Calculations on a C atom (bonded to 2 H and 2 C; one of 2 alike) of intact adsorbed BuNH2 on Cu(111) (clean surface) (coverage 1.14 per nm²) with PBEsol ΔSCF on r2SCAN+rVV10 geometries (remark: not checked against measurements; the hole is probably overscreened in this small cell) yield a core-level C 1s binding-energy shift (relative to C bonded to 2 H and 2 C in gaseous BuNH2, a mean over 2 such atoms, after adding the adsorbate-free surface's work function) of -0.58 eV.
With HSE06 ΔSCF on r2SCAN+rVV10 geometries, we obtain for a C atom (bonded to H and 2 C; one of 3 alike) of intact adsorbed HfCp(NMe2)3 on hydroxylated monoclinic HfO2(001) surface (7.6 bridging OH/nm²) (coverage 0.95 per nm²) (remark: not checked against measurements; partly dissociated, with a bond stretched by over 18%; at best metastable, as a reacted form is lower) a C 1s BE shift from gas-phase CpHf(NMe2)3 (reference atom: C bonded to H, 2 C and Hf) of -1.53 eV.
With HSE06 ΔSCF on r2SCAN+rVV10 geometries, we obtain for a C atom (in C10H10O3Sc; bonded to H, O and 2 C; one of 2 alike) of the adsorbed product of the step O-Sc(C5H5)2* + O3 → O-Sc(C5H5)(C5H5O3)* (earlier: ScCp3 binds at O-H and loses Cp as CpH) on hydroxylated α-cristobalite SiO2(101) (single silanols, 4.9 OH/nm²) (coverage 0.61 per nm²) (remark: not checked against measurements; the product may have lower forms) a core-level C 1s binding-energy shift (relative to C bonded to H, 2 C and Sc in gaseous ScCp3) of 2.13 eV.
With PBEsol ΔSCF on r2SCAN geometries, we obtain for a defect pair of a F dopant on a C site and an As dopant on a Si site (F_C–As_Si) in 4H-carborundum (4H polytype, charge 0, on the Si site with 4 C at 1.89 to 1.90 Å and the C site with 4 Si at 1.89 Å, atom: C with 3 Si at 1.86 to 1.90 Å and 1 As at 2.00 Å, 2.0 Å from the defect) (remark: such values missed their lab check) a C 1s core-level shift relative to the same site in the perfect crystal of 0.21 eV and a C 1s core-level binding energy shift relative to the average over C sites in the perfect crystal of 0.23 eV.
Calculations on a C atom (in C8H25N4Ti; bonded to 3 H and N; one of 8 alike) of reacted Ti(NMe2)4 (turned into C8H25N4Ti (with H from the slab, on O)) on β-Si3N4(0001) surface with 6.0 OH and 6.0 NH groups per nm² (coverage 0.67 per nm²) with HSE06 ΔSCF on r2SCAN+rVV10 geometries (remark: not checked against measurements; the surface is metastable, as it has a lower form; other products may be lower) yield a carbon 1s core-level binding-energy shift relative to C bonded to 3 H and N in gaseous Ti[N(CH3)2]4, mean of 8 atoms of this kind of -0.07 eV.
With r2SCAN ΔSCF on r2SCAN+rVV10 geometries, we obtain for a C atom (in C2H5Zn; bonded to 3 H and C) of reacted ZnEt2 (split into C2H5Zn (on O) and C2H5 (on Al)) on bare a-Al2O3 (coverage 0.90 per nm²) (remark: not checked against measurements; one small patch, and a learned potential made the glass; other products may be lower) a core-level C 1s binding-energy shift relative to C bonded to 3 H and C in gaseous ZnEt2 of -0.24 eV, an initial-state part of the C 1s shift (relative to C bonded to 3 H and C in gaseous ZnEt2) of 0.59 eV and a screening contribution to the C 1s CLS vs. C bonded to 3 H and C in gas-phase diethylzinc of -0.83 eV.
With PBEsol ΔSCF on r2SCAN+rVV10 geometries, we obtain for a C atom (bonded to N and 2 C, and to Pt of the surface) of intact adsorbed aniline on bare Pt(111) (coverage 0.94 per nm²) (remark: not checked against measurements) a core-level C 1s binding-energy shift (relative to C bonded to N and 2 C in gaseous aniline, after adding the adsorbate-free surface's work function) of 0.03 eV.
Calculations on a C atom (bonded to 2 H and 2 C; one of 2 alike) of intact adsorbed (1,3-cyclohexadiene)(methylcyclopentadienyl)iridium on p(2×2)-O/Ir(111) (0.25 ML, fcc hollow) (coverage 0.98 per nm²) with PBEsol ΔSCF on r2SCAN+rVV10 geometries (remark: not checked against measurements; partly dissociated, with a bond stretched by over 18%; a bond of the surface opens) yield a core-level C 1s binding-energy shift (relative to C bonded to 2 H and 2 C in gaseous Ir(MeCp)(chd), after adding the adsorbate-free surface's work function) of 0.75 eV.
Calculations on a C atom (bonded to 2 H, C and Al; C-C 1.54 Å, C-Al 1.98 Å) of intact adsorbed AlEt3 on hydroxylated monoclinic ZrO2(-111) surface (4.5 bridging OH/nm²) (coverage 0.75 per nm²) with HSE06 ΔSCF on r2SCAN+rVV10 geometries (remark: not checked against measurements; a bond of the surface opens) yield a C 1s core-level shift vs. C bonded to 2 H, C and Al in gas-phase Al(C2H5)3 of -1.76 eV.